Simulation summary

Task: estimate the rev-vdW-DF2 result for an ordered monolayer of the carboxylic acid C7H6O2 (R-COOH → RCOO* + H*, R = phenyl, H* on a surface anion) on bare rutile TiO2(110) (2.61 molecules per nm², 1 per cell) (remark: not checked against measurements; sensitive to the slab's thickness).
Answer: energy of reaction per attached molecule starting from the unfunctionalised substrate and the gas (negative if downhill) -1.93 eV and areal reaction energy ΔE/A (uncoated surface and gas as reference, ΔE < 0 favorable) -5.0 eV/nm²